First-principles data

Mn→Al substitution (Mn in place of Al) at the Σ3 (112)[11̄0] symmetric tilt GB in CsCl-structure NiAl, solute replacing Al at 3.6 Å from the GB plane, coverage of 1 atom per 0.80 nm²
functional: r²SCAN
remark: not checked against measurements
bulk-to-segregation-site energy difference for the solute, substitutional in bulk NiAl as reference (negative = exothermic segregation): -0.01 eV